DFT results

crystal	symmetry	system	functional	average DOS within approximately ±0.2 eV of the Fermi level [states/eV per atom]	spin polarization near the Fermi level [%]	highest spin magnetic moment among all atomic sites [μB]	ΔE vs. the undeformed cell [meV/atom]	applied uniaxial stress (σ > 0 for tension) [GPa]
Gd$_2$B$_3$C$_2$	Cmmm	uniaxial [001] strain of +1.5%, laterally clamped	PBEsol	0.330	-6.55	6.937	2.077	3.715